Relaxed structures from a DFT study of an O vacancy near the interface of amorphous Al2O3 on monolayer WSe2

They can include metastable forms and reference structures, such as a clean host or a free molecule. Learned potentials proposed many of the starting structures, and made any amorphous part.

A periodic cell (Al128H16O199Se64W32, charge +1, net moment 1 μB), relaxed in HSE06+D3(BJ):
439
Lattice="13.1978 11.4296 0 -13.1978 11.4296 0 0 0 19.3007" pbc="T T T"
Se 2.165 3.567 1.643
Se -6.06 6.423 1.63
Se 0.505 6.425 1.641
Se 3.824 6.411 1.605
Se 7.135 6.421 1.623
Se -7.72 9.296 1.612
Se -4.416 9.302 1.627
Se -1.13 9.303 1.631
Se 2.17 9.286 1.612
Se 5.479 9.295 1.61
Se 8.783 9.301 1.636
Se -9.371 12.15 1.631
Se 0.536 12.145 1.647
Se -6.063 12.161 1.637
Se 3.831 12.152 1.624
Se 7.138 12.159 1.648
Se -7.718 14.995 1.639
Se 2.175 15.004 1.63
Se 5.489 14.998 1.646
Se 3.83 17.847 1.61
Se 0.513 17.861 1.642
Se -1.124 20.731 1.646
Se 2.171 20.719 1.627
Se 0.537 0.711 1.667
Se -1.144 3.61 1.719
Se -2.778 6.451 1.684
Se -2.769 12.169 1.657
Se 10.431 12.167 1.704
Se -4.425 15.018 1.665
Se -1.137 15.043 1.696
Se 8.776 15.017 1.683
Se -2.774 17.887 1.68
W 3.827 8.319 3.25
W 0.531 2.626 3.323
W -4.431 5.493 3.323
W -1.125 5.506 3.339
W 2.176 5.479 3.28
W 5.473 5.479 3.277
W -9.367 8.322 3.259
W -6.075 8.339 3.267
W 0.521 8.337 3.275
W 7.119 8.331 3.267
W -2.774 8.362 3.301
W -11.005 11.192 3.293
W -7.719 11.198 3.279
W -4.426 11.199 3.295
W -1.113 11.2 3.296
W 2.19 11.191 3.275
W 5.474 11.197 3.281
W 8.752 11.183 3.315
W 12.106 11.184 3.32
W -9.375 14.051 3.293
W -6.07 14.056 3.306
W -2.78 14.069 3.32
W 0.538 14.061 3.301
W 3.823 14.053 3.288
W 7.129 14.054 3.32
W -4.428 16.919 3.311
W -1.122 16.933 3.328
W 2.181 16.909 3.278
W 5.476 16.913 3.284
W -2.773 19.788 3.31
W 0.526 19.763 3.29
W -2.782 2.657 3.351
Se 0.546 6.444 4.948
Se 3.827 6.429 4.922
Se 7.107 6.442 4.938
Se -6.092 6.456 4.943
Se -7.734 9.283 4.913
Se -4.444 9.287 4.929
Se -1.111 9.3 4.942
Se 2.194 9.268 4.903
Se 5.456 9.275 4.91
Se 8.743 9.262 4.937
Se -9.356 12.147 4.946
Se -6.077 12.146 4.946
Se -2.77 12.15 4.948
Se 3.827 12.146 4.937
Se 10.43 12.137 4.943
Se 0.552 12.15 4.923
Se -7.728 15.012 4.946
Se 2.185 15.016 4.949
Se 5.463 15.013 4.949
Se 3.826 17.859 4.927
Se 2.2 20.698 4.921
Se 0.564 0.716 4.952
Se -1.107 3.598 4.992
Se 2.189 3.588 4.957
Se -2.782 6.474 4.967
Se 7.102 12.141 4.96
Se -4.432 15.015 4.973
Se -1.113 15.014 4.968
Se 8.753 15.028 4.992
Se -2.779 17.886 4.965
Se 0.546 17.859 4.951
Se -1.107 20.709 4.961
H 1.463 8.217 7.108
H 1.728 11.231 7.095
H 1.419 19.719 7.215
H -11.483 11.224 7.276
H -3.623 6.309 7.437
Al 10.546 11.855 7.468
H -3.675 17.747 7.466
O -3.479 10.339 7.745
O 9.727 10.281 7.726
O 12.267 12.039 7.74
O -0.848 12.122 7.668
H -5.739 8.525 7.755
H 7.464 8.526 7.775
O -6.219 9.363 7.829
O 6.985 9.364 7.846
O 1.498 10.613 7.795
O 1.394 2.108 7.927
O -3.706 5.503 7.945
O 1.342 7.755 7.947
O -11.717 10.549 7.921
O 1.415 13.716 7.902
Al -2.566 11.909 8.001
O -3.765 16.941 7.974
O 1.332 19.114 7.963
O -6.313 6.146 8.137
O 4.215 7.512 8.088
O 9.142 12.602 8.093
O 4.25 18.938 8.093
O 6.817 6.135 8.158
O -4.095 12.626 8.195
O -1.164 6.148 8.349
O -1.041 9.101 8.308
O -6.582 11.881 8.302
O 6.656 11.904 8.33
O -6.133 14.846 8.314
O 7.134 14.842 8.267
O -1.172 17.509 8.331
O -1.038 20.47 8.332
O -1.377 3.393 8.419
Al -5.15 10.925 8.366
Al 8.064 10.908 8.377
O -8.905 13.336 8.401
O 4.322 13.383 8.354
Al -0.214 13.694 8.45
O -1.525 14.755 8.367
Al -0.229 2.165 8.496
O 4.338 4.693 8.516
Al -7.864 8.93 8.51
Al 5.32 8.932 8.483
O 4.429 16.155 8.476
O 4.253 10.325 8.587
Al -0.18 10.685 8.588
Al -0.317 7.532 8.675
O -8.971 10.276 8.68
Al -7.828 14.713 8.71
Al 5.435 14.732 8.652
Al -0.335 18.892 8.71
Al -0.206 22.047 8.72
Al -2.225 4.841 8.822
Al -5.226 4.988 8.784
Al -2.281 16.252 8.835
Al -5.28 16.424 8.823
Al 5.312 6.288 8.904
Al 5.383 17.744 8.892
Al 2.721 7.398 8.999
Al -2.608 9.546 9.041
Al -8.129 11.825 8.999
Al 5.079 11.867 8.97
Al 2.648 13.484 9.029
Al 8.346 13.795 9.033
Al 2.739 18.758 8.979
Al 10.612 9.568 9.086
Al -10.567 13.4 9.068
Al -4.92 13.82 9.097
Al 2.47 10.346 9.335
O -3.82 3.745 9.493
Al -10.73 10.242 9.489
O -3.886 15.192 9.537
O -1.824 11.12 9.626
O 2.213 5.915 9.786
O -7.271 7.99 9.842
O 5.862 7.998 9.839
O 11.495 10.941 9.82
O 2.274 17.265 9.766
O -3.358 8.277 9.884
O -3.346 19.71 9.911
O 0.753 10.182 10.008
O 2.758 11.963 9.982
Al 3.48 4.647 10.131
O -4.776 10.515 10.095
O 8.464 10.514 10.094
O -10.452 11.909 10.075
Al 3.596 16.061 10.095
O 0.771 21.509 10.12
O 2.893 8.735 10.175
O -0.019 13.223 10.211
O -0.003 1.678 10.26
O 2.874 19.991 10.254
O 2.421 3.178 10.396
O 0.101 7.56 10.438
O 2.517 14.64 10.397
O -7.861 14.74 10.515
O 5.385 14.786 10.469
O 0.086 18.862 10.476
O -5.569 5.028 10.623
O 4.817 5.843 10.624
O -5.416 13.182 10.624
O 7.838 13.195 10.581
O 4.876 17.302 10.614
O -2.509 5.552 10.67
O -8.029 12.01 10.737
O 5.144 12.097 10.71
O -5.624 16.47 10.661
O -2.538 16.969 10.663
Al 0.972 6.14 11.091
Al -4.621 9.012 11.122
Al 8.613 8.998 11.13
Al -1.225 12.222 11.134
Al 1.011 17.432 11.053
Al -3.945 4.446 11.193
Al 11.96 12.094 11.163
Al -3.97 15.912 11.239
Al -2.462 7.342 11.266
O 0.102 15.925 11.286
Al -2.469 18.712 11.302
Al 0.007 9.317 11.369
Al -4.602 11.744 11.441
Al 8.621 11.747 11.427
Al -0.024 20.656 11.442
Al -7.422 7.748 11.532
Al 5.785 7.753 11.524
Al -7.008 13.25 11.497
Al 6.239 13.285 11.45
Al 0.946 14.234 11.497
Al -7.222 16.159 11.546
Al 6.033 16.19 11.528
Al 1.102 2.372 11.586
Al 3.561 12.131 11.626
O -1.703 8.936 11.734
Al -9.569 11.922 11.69
O -2.93 12.395 11.662
O 10.278 12.391 11.689
O -1.718 20.277 11.815
O -4.082 7.496 11.953
Al 3.039 8.798 11.952
O -6.257 8.982 12.009
O 6.95 8.993 11.994
O -4.11 18.894 11.961
Al 2.855 19.652 12.044
O -2.72 3.503 12.124
Al -1.541 4.831 12.2
O -0.509 10.913 12.216
O -2.757 14.942 12.155
Al -1.463 16.177 12.17
O -0.557 22.261 12.328
O 1.991 6.096 12.433
O -9.593 10.281 12.392
O 3.628 10.452 12.372
O 2.157 17.813 12.36
O 1.354 8.891 12.507
O -4.09 10.129 12.484
O 9.119 10.121 12.503
O -6.095 11.887 12.54
O 7.121 11.923 12.502
O -11.324 12.385 12.543
O 1.88 12.55 12.481
O -6.711 6.377 12.58
O 6.418 6.4 12.592
O 4.368 7.84 12.586
O -0.621 13.34 12.625
O -6.596 14.714 12.623
O 6.635 14.739 12.595
O 1.275 20.265 12.61
O -0.56 1.855 12.658
O -1.51 6.561 12.656
O -8.758 7.772 12.681
O -1.523 17.913 12.682
O -8.897 13.282 12.789
O 4.309 13.374 12.776
O 1.78 3.407 12.982
O 4.524 4.756 13.004
O 1.84 14.992 13.027
O 4.556 16.218 12.99
O -4.409 5.129 13.079
Al -5.059 6.767 13.122
Al 10.873 10.02 13.122
Al -2.352 10.057 13.079
O -4.478 16.555 13.099
Al -5.112 18.19 13.129
Al -2.589 13.4 13.218
Al 10.616 13.388 13.216
Al 0.345 12.01 13.446
Al 0.281 0.488 13.563
Al -5.814 9.682 13.606
Al 7.436 9.691 13.587
Al 2.669 5.054 13.666
Al 2.697 16.599 13.663
O -0.937 4.331 13.769
Al 4.988 6.48 13.756
O -4.446 13.664 13.77
O 8.768 13.68 13.759
Al -5.261 15.209 13.85
Al 7.962 15.229 13.823
O -0.964 15.742 13.819
Al 5.096 17.87 13.802
Al -10.42 13.332 13.897
Al 2.767 13.462 13.859
Al -7.985 14.623 13.882
Al 5.223 14.659 13.861
O -2.349 11.562 14.042
Al -9.235 10.302 14.088
Al 3.995 10.46 14.099
O 10.883 11.548 14.076
Al -5.658 12.455 14.124
Al 7.54 12.478 14.095
Al 1.235 9.039 14.249
Al 0.491 3.514 14.293
Al -1.348 7.155 14.287
O -5.272 8.047 14.321
O 7.907 8.057 14.319
Al 0.522 15.06 14.345
Al -1.382 18.54 14.303
Al 1.19 20.433 14.335
O -2.184 8.757 14.381
O -2.205 20.155 14.426
O -7.585 9.954 14.598
O 5.627 10.036 14.564
O 0.55 10.616 14.659
O 0.994 1.86 14.848
O 3.556 6.207 14.772
O 2.935 9.168 14.786
O -5.238 10.898 14.778
O 7.975 10.932 14.761
O -9.837 11.84 14.846
O 3.358 11.954 14.821
O 0.991 13.366 14.803
O -6.641 15.748 14.825
O 6.595 15.795 14.798
O 3.634 17.639 14.8
O 0.517 21.998 14.768
O -2.16 2.372 14.939
O 3.67 3.193 14.903
O 0.269 7.711 14.899
O -10.306 9.078 14.872
O -7.034 13.251 14.902
O 6.179 13.289 14.881
O 3.703 14.684 14.916
O 1.443 4.856 14.963
O -2.186 13.795 14.977
O 1.435 16.446 14.967
O 0.215 19.113 14.979
Al -1.936 4.11 15.3
Al -1.956 15.534 15.317
O -2.031 5.996 15.44
O -7.287 6.952 15.446
O 5.847 6.968 15.388
O -2.074 17.409 15.481
Al -2.519 12.131 15.724
Al 10.711 12.142 15.747
O -3.697 4.23 15.927
O -3.751 15.647 15.922
Al -5.564 7.673 16.069
Al 7.585 7.676 16.059
Al -2.574 9.004 16.125
O -0.372 3.641 16.202
O -0.325 15.096 16.205
Al -2.601 20.413 16.163
Al 4.403 6.454 16.279
Al 5.825 10.222 16.34
Al 4.447 17.892 16.322
Al -7.384 10.172 16.368
O -4.208 12.672 16.39
O 9.035 12.693 16.4
O -3.72 7.752 16.504
O -3.222 10.53 16.539
O 9.973 10.53 16.546
Al 0.259 10.636 16.489
Al -4.918 10.952 16.526
Al 8.294 10.985 16.51
O -0.895 12.003 16.502
Al -6.565 16.159 16.518
Al 6.684 16.194 16.501
O -3.771 19.171 16.527
Al 0.922 4.83 16.631
Al 3.096 9.021 16.6
Al -9.929 11.943 16.615
Al 3.265 12.016 16.591
O 12.316 12.032 16.561
Al 0.327 13.342 16.609
Al 0.241 22.058 16.586
Al 0.394 1.926 16.678
Al 3.636 3.479 16.662
Al -3.466 5.98 16.654
Al 0.268 7.861 16.724
Al -10.136 8.977 16.68
Al -7.076 13.222 16.673
Al 6.138 13.26 16.656
Al 3.687 14.969 16.672
Al 0.95 16.323 16.662
Al -3.528 17.395 16.66
O -5.35 6.019 16.846
O -5.964 9.25 16.795
O 7.211 9.268 16.771
O -5.426 17.446 16.833
Al 0.211 19.287 16.796
O 4.841 4.814 16.934
O -0.972 9.118 16.861
O 1.411 9.237 16.941
O 4.126 10.451 16.899
O -1.014 20.554 16.936
O -9.074 10.391 16.959
O 6.654 11.648 17.037
O 1.563 12.001 17.026
Al -4.199 14.292 17.001
Al 9.03 14.313 17.01
O 4.918 16.263 16.957
O 1.38 20.639 17.037
O -6.565 11.61 17.057
O -11.622 11.96 17.088
O -8.831 13.317 17.117
O 4.388 13.356 17.115
O -6.022 14.572 17.226
O 7.212 14.596 17.2
O 2.015 3.575 17.263
O 3.778 7.646 17.288
O 2.102 15.157 17.294
O 3.779 19.04 17.348
O 0.487 6.309 17.383
O 0.425 17.743 17.464
O -2.623 5.542 18.13
O -2.711 16.943 18.149
O -2.932 2.92 18.244
H -1.722 5.865 18.198
O -2.941 14.32 18.215
H -1.809 17.265 18.222
H -1.325 13.842 18.346
O -0.313 2.249 18.41
H -1.301 2.432 18.377
H -2.734 3.872 18.401
O -0.336 13.652 18.365
H -2.767 15.274 18.392
H 0.079 14.325 18.914
H 0.095 2.918 18.968

A periodic cell (Al128H16O199Se64W32), relaxed in HSE06+D3(BJ):
439
Lattice="13.1978 11.4296 0 -13.1978 11.4296 0 0 0 19.3007" pbc="T T T"
Se 0.678 0.974 1.633
Se 2.312 3.831 1.601
Se -4.28 3.851 1.638
Se -5.916 6.684 1.59
Se -2.632 6.718 1.641
Se 0.653 6.696 1.614
Se 3.974 6.679 1.572
Se 7.283 6.683 1.592
Se -10.886 9.559 1.584
Se -7.576 9.56 1.568
Se -4.269 9.563 1.596
Se -0.988 9.571 1.608
Se 2.313 9.56 1.584
Se 5.622 9.56 1.569
Se 8.929 9.561 1.598
Se -9.229 12.418 1.59
Se -5.917 12.424 1.599
Se -2.623 12.424 1.635
Se 0.68 12.406 1.634
Se 3.969 12.419 1.592
Se 7.279 12.424 1.599
Se 10.573 12.422 1.634
Se -7.573 15.262 1.603
Se -4.279 15.282 1.641
Se 2.312 15.261 1.605
Se 5.623 15.262 1.604
Se -2.631 18.146 1.646
Se 0.654 18.125 1.619
Se 3.972 18.107 1.573
Se -0.988 20.997 1.611
Se -0.995 3.867 1.667
Se -0.992 15.297 1.669
W 2.331 5.738 3.241
W 5.621 5.744 3.245
W -9.223 8.59 3.215
W -5.935 8.6 3.227
W 0.667 8.614 3.248
W 3.974 8.591 3.215
W 7.261 8.599 3.229
W -7.577 11.463 3.237
W 5.62 11.463 3.238
W 2.331 17.167 3.246
W 5.621 17.174 3.245
W -2.639 2.892 3.294
W 0.677 2.89 3.281
W -4.284 5.754 3.28
W -0.991 5.761 3.295
W -2.63 8.619 3.274
W -10.864 11.461 3.252
W -4.285 11.461 3.262
W -0.971 11.461 3.28
W 2.334 11.461 3.253
W 8.911 11.46 3.263
W 12.225 11.461 3.279
W -9.232 14.317 3.255
W -5.931 14.318 3.271
W -2.638 14.323 3.296
W 0.678 14.32 3.285
W 3.966 14.317 3.258
W 7.267 14.318 3.269
W -4.284 17.184 3.284
W -0.989 17.19 3.3
W -2.631 20.047 3.278
W 0.668 20.043 3.251
Se 0.691 0.979 4.917
Se -4.296 3.843 4.937
Se -0.977 3.845 4.944
Se 2.33 3.847 4.922
Se -5.945 6.715 4.905
Se -2.641 6.723 4.938
Se 0.692 6.704 4.888
Se 3.975 6.698 4.884
Se 7.251 6.714 4.907
Se -10.851 9.542 4.874
Se -7.591 9.549 4.871
Se -4.31 9.547 4.892
Se 2.345 9.542 4.874
Se 5.606 9.549 4.873
Se 8.885 9.547 4.894
Se -0.97 9.56 4.923
Se -9.216 12.41 4.905
Se -5.941 12.407 4.912
Se -2.636 12.401 4.93
Se 0.693 12.408 4.919
Se 3.982 12.409 4.907
Se 7.257 12.407 4.912
Se 10.56 12.401 4.929
Se -7.586 15.275 4.912
Se -4.296 15.271 4.94
Se -0.976 15.273 4.948
Se 2.331 15.276 4.926
Se 5.614 15.275 4.912
Se 0.693 18.136 4.894
Se 3.977 18.128 4.886
Se -2.641 18.151 4.943
Se -0.97 20.99 4.924
H 1.306 7.27 7.008
H 1.345 18.7 7.026
H -11.316 10.602 7.076
H 1.897 10.586 7.082
H -3.632 6.18 7.407
H -3.663 17.621 7.43
O 12.372 11.943 7.723
O -0.806 11.97 7.719
H -5.721 8.416 7.785
H 7.434 8.372 7.827
O -6.203 9.255 7.835
O -3.453 10.249 7.789
O 9.724 10.207 7.799
O 1.421 2.164 7.93
O -3.727 5.375 7.915
O 6.962 9.217 7.878
O -11.647 10.361 7.942
O 1.411 13.669 7.949
O 1.287 7.494 7.951
O 1.558 10.377 7.953
O -3.764 16.826 7.95
O 1.318 18.881 7.979
O -6.322 6.057 8.138
O 4.196 7.385 8.14
Al -2.529 11.808 8.088
Al 10.65 11.757 8.085
O 4.246 18.837 8.131
O 6.812 6.048 8.159
O -4.07 12.531 8.221
O 9.128 12.506 8.238
O -1.17 5.979 8.323
O -6.573 11.782 8.297
O 6.604 11.758 8.292
O 7.111 14.748 8.312
O -6.113 14.751 8.307
O -1.486 3.203 8.397
O -1.039 8.958 8.384
Al -5.134 10.83 8.38
Al 8.035 10.801 8.396
O -8.894 13.23 8.395
O 4.306 13.268 8.391
O -1.547 14.605 8.377
O -1.188 17.378 8.359
O -1.035 20.341 8.389
Al -0.198 2.11 8.475
O 4.364 4.581 8.492
Al -7.843 8.822 8.531
Al -0.208 13.568 8.488
O 4.426 16.059 8.5
Al 5.31 8.797 8.557
Al -0.134 10.525 8.634
Al -0.143 21.921 8.63
Al -0.347 7.362 8.742
O -8.945 10.165 8.722
Al -7.809 14.603 8.693
Al 5.412 14.622 8.68
Al -0.33 18.746 8.748
Al -2.262 4.709 8.829
Al -5.236 4.906 8.804
O 4.243 10.164 8.75
Al -2.301 16.114 8.841
Al -5.282 16.339 8.817
Al 5.312 6.178 8.933
Al 5.381 17.636 8.914
Al 2.669 7.179 9.005
Al -8.116 11.727 9.012
Al 5.058 11.743 9.012
Al 2.737 18.615 9.009
Al -2.6 9.436 9.092
Al 10.593 9.386 9.086
Al -10.564 13.291 9.059
Al 2.629 13.344 9.07
Al -4.904 13.731 9.104
Al 8.321 13.732 9.114
O -3.847 3.679 9.539
Al -10.711 10.124 9.52
Al 2.484 10.142 9.545
O -3.881 15.112 9.549
O -1.83 11.015 9.681
O 11.363 10.967 9.681
O 2.188 5.682 9.799
O 2.303 17.128 9.834
O -7.248 7.899 9.866
O 5.873 7.859 9.898
O -3.426 8.191 9.896
O -3.431 19.592 9.92
O 2.736 11.838 10.029
Al 3.507 4.487 10.105
O 0.729 10.068 10.117
O -4.817 10.446 10.119
O 8.374 10.436 10.13
O -10.463 11.802 10.055
Al 3.631 15.914 10.149
O 0.73 21.458 10.106
O -0.018 1.629 10.244
O 2.792 8.424 10.268
O -0.035 13.116 10.256
O 2.825 19.868 10.273
O 2.468 3.035 10.424
O 2.509 14.515 10.438
O 0.09 7.384 10.483
O -7.861 14.669 10.504
O 5.322 14.74 10.505
O 0.121 18.758 10.491
O -5.587 4.967 10.646
O -2.555 5.508 10.637
O 4.77 5.728 10.63
O -5.422 13.119 10.633
O 7.77 13.125 10.634
O 4.869 17.236 10.639
O -8.048 11.976 10.742
O 5.132 12.043 10.731
O -5.633 16.389 10.657
O -2.566 16.894 10.683
Al 0.832 5.783 11.064
Al -4.668 8.938 11.135
Al 1.004 17.297 11.067
Al -3.938 4.429 11.241
Al 8.553 8.942 11.163
Al -1.244 12.114 11.175
Al 11.944 12.078 11.155
Al -2.521 7.242 11.296
Al -3.99 15.836 11.255
O 0.075 15.814 11.304
Al -2.521 18.634 11.319
Al -0.036 9.166 11.424
Al -0.03 20.579 11.429
Al -4.627 11.67 11.459
Al 8.572 11.674 11.458
Al -7.014 13.197 11.499
Al 6.18 13.214 11.516
Al 0.96 14.115 11.527
Al -7.232 16.103 11.543
Al 1.037 2.442 11.563
Al -7.455 7.68 11.554
Al 5.716 7.744 11.59
Al 6.03 16.135 11.552
O -1.763 8.843 11.725
Al -9.608 11.914 11.68
Al 3.554 12.003 11.668
O -2.957 12.316 11.682
O 10.248 12.34 11.662
O -1.744 20.227 11.73
O -4.146 7.426 11.969
Al 2.708 7.89 12.005
O -6.306 8.929 12.036
O 6.897 8.954 12.042
O -4.133 18.858 12.013
O -2.706 3.472 12.129
Al -1.4 4.739 12.124
Al 2.782 19.451 12.051
O -2.784 14.871 12.178
Al -1.485 16.101 12.183
O -0.579 10.797 12.296
O -0.591 22.205 12.282
O 2.069 6.207 12.352
O -9.615 10.3 12.393
O 3.602 10.406 12.38
O 2.111 17.715 12.399
O -4.128 10.058 12.506
O 9.103 10.076 12.498
O -11.375 12.409 12.522
O 1.82 12.505 12.508
O -0.623 1.8 12.64
O -6.749 6.318 12.617
O 6.402 6.338 12.595
O 1.264 8.752 12.589
O -6.119 11.843 12.553
O 7.079 11.848 12.553
O -6.62 14.665 12.63
O 6.597 14.687 12.624
O 1.258 20.198 12.605
O -1.605 6.47 12.692
O -8.807 7.707 12.691
O 4.33 7.707 12.677
O -0.68 13.239 12.669
O -1.538 17.856 12.682
O -8.929 13.258 12.798
O 4.29 13.321 12.798
O 1.777 3.437 12.996
O 4.495 4.699 13.022
O 4.512 16.162 13.022
O -4.453 5.067 13.102
Al -2.369 9.999 13.087
Al 10.844 9.975 13.089
O 1.816 14.924 13.059
O -4.5 16.501 13.111
Al -5.095 6.703 13.158
Al -2.61 13.321 13.242
Al 10.602 13.365 13.194
Al -5.141 18.136 13.156
Al 0.26 0.458 13.523
Al 0.31 11.934 13.486
Al -5.836 9.624 13.621
Al 7.311 9.642 13.645
Al 2.662 5.032 13.665
Al 2.683 16.501 13.707
O -0.971 4.277 13.795
Al 5.016 6.372 13.81
O -4.477 13.615 13.798
O 8.743 13.626 13.752
O -0.988 15.68 13.835
Al 5.057 17.813 13.829
Al -10.456 13.306 13.894
Al 2.748 13.372 13.881
Al -8.021 14.563 13.885
Al 5.188 14.6 13.884
Al -5.291 15.158 13.86
Al 7.929 15.17 13.851
Al 3.925 10.331 14.05
Al -9.266 10.276 14.074
O -2.419 11.499 14.075
O 10.856 11.492 14.057
Al -5.69 12.404 14.138
Al 7.527 12.424 14.13
Al 0.476 3.517 14.318
Al -1.398 7.082 14.301
O -5.308 7.991 14.349
O 7.845 8.001 14.345
Al 1.185 8.994 14.307
Al -1.394 18.481 14.304
Al 1.171 20.397 14.329
O -2.218 8.7 14.398
Al 0.498 14.994 14.367
O -2.22 20.101 14.391
O -7.625 9.911 14.611
O 5.571 9.94 14.598
O 0.506 10.566 14.717
O 0.489 21.966 14.736
O 0.957 1.843 14.83
O 3.549 6.143 14.797
O -5.282 10.849 14.799
O 7.929 10.863 14.786
O -9.879 11.81 14.846
O 3.325 11.863 14.839
O 0.952 13.305 14.842
O -6.672 15.719 14.826
O 6.556 15.745 14.823
O 3.594 17.585 14.827
O -2.202 2.319 14.946
O 3.639 3.153 14.92
O 0.214 7.656 14.95
O -10.332 9.045 14.87
O 2.876 9.088 14.857
O -7.065 13.212 14.912
O 6.16 13.24 14.906
O 3.664 14.627 14.94
O 1.407 4.887 14.956
O -2.219 13.737 15.008
O 1.403 16.384 14.993
O 0.199 19.07 14.972
Al -1.977 4.063 15.287
Al -1.982 15.478 15.33
O 5.833 6.884 15.447
O -2.071 5.941 15.484
O -7.33 6.905 15.47
O -2.089 17.361 15.49
Al 10.663 12.087 15.723
Al -2.564 12.072 15.751
O -3.752 4.176 15.919
O -3.772 15.607 15.932
Al -5.609 7.624 16.095
Al 7.561 7.623 16.089
Al -2.619 8.95 16.137
Al -2.63 20.371 16.128
O -0.386 3.606 16.198
O -0.36 15.048 16.23
Al 4.365 6.405 16.319
Al 4.407 17.844 16.348
Al -7.428 10.133 16.376
Al 5.768 10.159 16.37
O -4.245 12.621 16.421
O 8.978 12.636 16.383
O -3.766 7.698 16.527
O 9.935 10.479 16.536
Al 0.212 10.582 16.542
Al -4.963 10.902 16.547
Al 8.248 10.918 16.53
O -0.946 11.947 16.543
O 12.268 11.977 16.541
Al -6.594 16.132 16.523
Al 6.642 16.138 16.525
O -3.79 19.127 16.514
Al 0.895 4.813 16.638
O -3.271 10.472 16.564
Al -9.972 11.912 16.611
Al 3.222 11.947 16.601
Al 0.276 13.285 16.635
Al 0.204 22.017 16.56
Al 0.323 1.879 16.657
Al 3.613 3.445 16.675
Al -3.515 5.924 16.673
Al -10.168 8.944 16.675
Al 3.041 8.97 16.655
Al -7.112 13.183 16.683
Al 6.096 13.2 16.677
Al 3.648 14.913 16.697
Al 0.915 16.275 16.684
Al -3.543 17.351 16.671
Al 0.207 7.812 16.766
O -6.014 9.204 16.816
O 7.17 9.212 16.8
Al 0.182 19.246 16.788
O -5.397 5.967 16.872
O -1.028 9.072 16.899
O -5.434 17.397 16.864
O -1.045 20.512 16.906
O 4.82 4.767 16.962
O 1.355 9.184 17.012
O -9.118 10.36 16.968
O 4.081 10.392 16.959
Al -4.235 14.251 17.003
Al 8.983 14.255 16.997
O 4.876 16.213 16.983
O 1.344 20.606 17.024
O -6.607 11.569 17.071
O 6.61 11.586 17.059
O -11.672 11.934 17.072
O 1.52 11.953 17.063
O -8.867 13.277 17.127
O 4.345 13.297 17.13
O -6.054 14.536 17.223
O 7.17 14.538 17.22
O 2.002 3.585 17.273
O 3.732 7.59 17.328
O 2.072 15.125 17.332
O 0.431 6.262 17.426
O 3.735 19.006 17.358
O 0.386 17.706 17.468
O -2.975 2.861 18.225
O -2.705 5.478 18.17
H -1.797 5.784 18.231
O -2.987 14.297 18.226
O -2.732 16.919 18.171
H -1.824 17.226 18.228
H -1.398 2.38 18.334
H -1.412 13.807 18.339
O -0.403 2.211 18.385
H -2.794 3.816 18.396
O -0.418 13.622 18.381
H -2.811 15.253 18.399
H -0.028 2.918 18.92
H -0.028 14.33 18.904
